Hf2S3O [P21], -2.4% biaxial strain in the (100) plane, other dimensions held by DFT-PBE → theoretical energy gap 1.2 eV